First-principles data

HfZr2N3 (space group Immm), +2% biaxial strain in the (100) plane, other dimensions held by PBEsol -> density of states N(E) averaged over approximately EF ± 0.2 eV 0.332 states/eV per atom, E_strain 18.17 meV atom⁻¹, avg. in-plane stress (+ = tension) 11.80 GPa